DFT results

* adsorbate-free Ru (0001) facet, surface Ru atom (bonded to 9 Ru, and to O of the adsorbate; level with the adsorbate-free surface's top heavy atom; one of 2 alike) beside intact adsorbed MeSO3H, surface coverage 0.99 nm⁻²: r²SCAN ΔSCF on r²SCAN+rVV10 geometries (remark: its lab check passed, but had no case like this; at best metastable, as a reacted form is lower) core-level Ru 3d5/2 binding energy (from the Fermi level, calibrated to one measured line) 279.76 eV, core-level Ru 3d5/2 binding-energy shift (relative to the substrate's own line) -0.23 eV, initial-state part of the Ru 3d5/2 shift (relative to the substrate's own line) -0.17 eV, final-state (screening) part of the Ru 3d5/2 shift (relative to the substrate's own line) -0.06 eV
* Mo(110), with half a layer of O in threefold hollows (2×1), surface Mo atom (bonded to 2 O and 10 Mo, and to C of the adsorbate; 1.0 Å below the adsorbate-free surface's top heavy atom) beside reacted AlEt3 (split into C4H10Al (on O) and C2H5 (on Mo)), coverage 0.89 per nm²: r²SCAN ΔSCF on r²SCAN+rVV10 geometries (remark: its lab check passed, but had no case like this; other products may be lower) core-level Mo 3d5/2 binding energy (from the Fermi level, calibrated to one measured line) 228.38 eV, core-level Mo 3d5/2 binding-energy shift (relative to the substrate's own line) 0.48 eV, initial-state part of the Mo 3d5/2 shift (relative to the substrate's own line) 0.58 eV, final-state (screening) part of the Mo 3d5/2 shift (relative to the substrate's own line) -0.10 eV
* bare (111) face of copper, reaction Ru(EtCp)2 → C14H17Ru* + H* (by C-H scission; Ru(EtCp)2 = bis(ethylcyclopentadienyl)ruthenium) at a full inhibitor layer of pivalic acid (bound by tBuCOOH → C5H9O2* + ½ H2; 3.4 per nm²), 1.48 nm² surface unit cell, gas-phase pressure of 10 Pa: transition-state theory on optB88-vdW//r²SCAN+rVV10 (remark: not checked against measurements; an unconfirmed saddle; the inhibitors move aside, over an unknown barrier; with estimated vibrations) Arrhenius activation energy of the reaction from the adsorbed state (250 °C) 2.19 eV, log10 of the rate constant of the reaction from the adsorbed state in s⁻¹ (250 °C) -7.2, log10 of the reverse rate constant in s⁻¹ (250 °C) 12.1, log10 of the reaction probability per collision (250 °C) -19.6
* bare wurtzite ZnO(10-10), ordered monolayer of the phosphonic acid C7H9O3P (R-PO(OH)2 → RPO3H* + H*, R = benzyl, H* on a surface anion), 2.39 molecules per square nanometre, with 2 in the computational cell: BEEF-vdW on rev-vdW-DF2 geometries (remark: this kind of calculation missed its lab check; such changes were mostly too negative; protons moved, so the layer isn't quite the equation's product) change in work function on coating (the step in the vacuum level, with no band bending) -0.50 eV
* wurtzite AlN co-doped with Mg (25% of cation sites) and Ti (25% of cation sites), unstressed, one Al₂₄Mg₁₂Ti₁₂N₄₈ SQS, uniform polarity inversion across the flat-layer hexagonal state: r²SCAN+rVV10 mean travel of the anions relative to the cations 1.076 Å, effective charge of an anion over its travel -3.02 e
* amorphous HfO₂ surface with an OH density of 6.7 nm⁻², tetrakis(ethylmethylamido)hafnium adsorbed on a full inhibitor layer of acetylacetone (enol) (bound by Hacac + OH* → C5H7O2* + H2O; 3.3 per nm²), less one molecule per cell,, 1.19 nm² surface unit cell: transition-state theory on HSE06-D3(BJ)//r²SCAN+rVV10 (remark: not checked against measurements; crowded by its periodic images; one patch of a glass that a learned potential made; with estimated vibrations) Arrhenius activation energy of molecular desorption (250 °C) 0.91 eV, log10 of the rate constant of molecular desorption in s⁻¹ (150 °C) 9.5, log10 of the rate constant of molecular desorption in s⁻¹ (250 °C) 11.6, log10 of the rate constant of molecular desorption in s⁻¹ (350 °C) 13.0
* zinc-blende Si₀.₅Ge₀.₅ (F4̄3m, cubic), (V_{Si} + Hᵢ) complex, an ordered alloy, charge -2, spin 1/2, about Cs symmetry, nucleus: Si with 4 Ge at 2.40 Å, 6.22 Å from the atom with the most spin, mean of 2 alike: r²SCAN on HSE06 geometries net spin on the atom (in its Voronoi cell) 0.009 electrons
* 5-atom Ni cluster on the bare NiAl(110) surface, non-reacted adsorption configuration: RPBE (remark: the same calculation in r2SCAN+rVV10 missed its lab check) energy of the heaped or upright form less the flat-lying form 0.45 eV
* neutral aqueous hydrolysis of SiH₃-F at the Si–F bond, associative mechanism, in pure water, 3 extra water molecules treated explicitly: ωB97M-V/SMD//B3LYP-D4 (remark: this method missed its lab check) gas-phase electronic part of the Gibbs energy barrier at 25 °C 106.0 kJ/mol, continuum solvation part of the Gibbs energy barrier at 25 °C -85.2 kJ/mol, zero-point part of the Gibbs energy barrier at 25 °C 5.6 kJ/mol, thermal enthalpy part of the Gibbs energy barrier at 25 °C -3.0 kJ/mol, entropic (-TΔS) part of the Gibbs energy barrier at 25 °C 41.5 kJ/mol
* cobalt–krypton neutral-atom pair in isolation, lowest electronic state found, unrestricted calculation: scalar-relativistic MP2 (remark: less sure, as one determinant describes the pair poorly; unlike r2SCAN's) net number of unpaired spins (1.8 Å apart) 3
* Ir(CH₃C(O)CC(CH₃)O)(C₂H₄)₂ adsorbate on the Ir(111) slab: rev-vdW-DF2 (remark: this method missed its lab check; some starts fell apart, so it may be short-lived) formation energy (against Ir(s), CH4(g), H2O(g) and H2(g)) 8.08 eV
* low-k OSG Si-O scission by F⁻(aq) with NH₄⁺(aq) (cluster model Si(CH₃)₃-OSiH₃), direct reaction with 1 molar preassociated etchant, no adduct formed, 3 added explicit waters, not the lowest path identified: PBE0-D3(BJ)/SMD//B3LYP-D4 (remark: this method missed its lab check) Gibbs energy barrier at 25 °C (largest rise from the reactants or any minimum reached first) 89.7 kJ/mol
* amorphous InGaZnO4 of low density (5.53 g/cm³), O atom (bonded to 2 In and 2 Zn; 3.15 Å from the defect) at interstitial H (charge +1; as a hydroxyl; nearest metals Zn at 2.3 Å, Ga at 2.5 Å, In at 2.6 Å, Zn at 2.8 Å and In at 2.9 Å): LAK on r²SCAN geometries (remark: such values missed their lab check; a learned potential made the glass) quadrupole coupling C_Q of ¹⁷O 1.58 MHz
* bare Rh(111), O atom (bonded to H and C, and to Rh of the surface) of intact adsorbed iPrOH, coverage 1.01 per nm²: PBEsol ΔSCF on r²SCAN+rVV10 geometries core-level O 1s binding energy (from the Fermi level, calibrated to one measured line) 532.59 eV
* initially bare Si(100), with buckled dimers (p(2×2)), then modified (added HF: 0.8 per nm²), recoil ejection of F from the surface, kick along the outward normal to the F atom, which has 1 F-Si bond to the surface and is outermost, 1.18 nm² cell at 0 K: r²SCAN molecular dynamics (remark: this method missed its lab check on differences between elements' cohesive energies; from the kinematics of one elastic head-on hit from behind, so not a sputtering threshold) minimum He ion energy to give the threshold recoil 11.7 eV, minimum Ne ion energy to give the threshold recoil 6.73 eV, minimum Ar ion energy to give the threshold recoil 7.69 eV, minimum Kr ion energy to give the threshold recoil 11.2 eV, minimum Xe ion energy to give the threshold recoil 15.2 eV, minimum electron energy to give the threshold recoil 55.2 keV
* α-quartz SiO₂, (As_{Si} + Oᵢ) complex, charge 0, C1 symmetry, atom: the defect's O, with 1 As and 3 O as neighbours: PBEsol at r²SCAN's lattice single-atom (Einstein) wavenumber (stiffest axis, with all other atoms held) 707 cm-1
* third intermediate in the aqueous cleavage of the Si-O bond of Si(OSiH3)F2-OSiH3 (a cluster model of SiO2) by acid hydrolysis with H3O⁺, 3 further explicit waters, etchant at 1 mol/L, associative path; at this point: adduct: B3LYP-D4/C-PCM Si-O distance (bond to the leaving group) 1.634 Å
* gaseous YHCl, name: chlorohydridoyttrium: ωB97M-V//ωB97X-D3(BJ) (remark: not checked against measurements) adiabatic ionization energy 6.34 eV
* clean NiSi(010) surface (indexed in Pnma with b as the shortest axis), Cl atom (in BCl2; bonded to B) of reacted BCl3 (split into BCl2 (on Ni and Si) and Cl (on Si)), surface coverage 0.89 nm⁻²: r²SCAN ΔSCF on r²SCAN+rVV10 geometries (remark: its lab check passed, but had no case like this; the thin slab distorts; the surface is metastable, as it has a lower form; other products may be lower) core-level Cl 2p3/2 binding energy (from the Fermi level, calibrated to one measured line) 198.46 eV
* 4H-SiC, point defect Taᵢ, 4H polytype, charge 0, spin 1/2, about C3v symmetry, nucleus: Si with 4 C at 1.78 to 2.01 Å and 1 Ta at 2.25 Å, 2.25 Å from the atom with the most spin, mean of 3 alike: r²SCAN on HSE06 geometries net spin on the atom (in its Voronoi cell) 0.022 electrons
* otherwise H-covered Si(001)-2×1, reaction SiHCl3(g) → SiHCl2* + Cl* (dissociative adsorption; SiHCl2 goes to the As atom and Cl to the Si atom) at the two atoms of one dimer (bare Si and bare As), 2.36 nm² cell: rev-vdW-DF2//r²SCAN+rVV10 (remark: r2SCAN+rVV10 missed its lab check on barriers) activation barrier (from the adsorbed state) 0.87 eV, transition-state energy (relative to the separated reactants) 0.53 eV, reverse barrier 0.93 eV, overall barrier (largest rise from any state to a later one) 0.87 eV
* body-centered cubic W(100) with one adsorbed Si atom in each surface cell, cell cross-section parallel to the surface: 161 Å²: PBEsol + Boltzmann transport (remark: the same calculation in r2SCAN missed its lab check; the bare face reconstructs in this cell) diffuseness 1 - p of electron scattering (share of drift momentum lost, 0 if specular) 0.663, added resistivity times thickness per surface of a thick film 11.48 μΩ cm nm, diffuse-scattering cross-section per defect 29.7 Å², rise in resistivity times thickness over the clean surface's, scaled to one defect per nm² 5.13 μΩ cm nm
* Al₀.₆₇Sc₀.₃₃N in the rock-salt (B1) structure with O replacing 6.25% of the anions and 2.08% of the cation sites left vacant for charge compensation, zero external stress, random alloy modelled by one Al₃₁Sc₁₆N₄₅O₃ SQS: DFT-LDA (remark: the same calculation in r2SCAN+rVV10 missed its lab check) energy relative to the wurtzite phase -3.3 meV per formula unit
* gas-phase reaction HfMe(OMe)3 → Hf(OMe)3 + Me: ωB97M(2)//PBE0-D3(BJ) (remark: not checked against measurements) bond dissociation enthalpy at 298 K 323.8 kJ/mol